First-principles data

| crystal | space group | system | method | remark | ΔE vs. Imm2 order [meV per atom] |
|---|---|---|---|---|---|
| CsRbNa$_{2}$SeS | No. 38 | - | SCAN+rVV10 | doubtful: it includes the strain energy of another functional's geometry | -1.170 |
| antimony arsenide (SbAs) | No. 51 | ordered Pmma structure with 67% unlike-atom pairs | PET-OMAD-S (machine-learned potential) | doubtful: it includes the strain energy of another functional's geometry | 49.00 |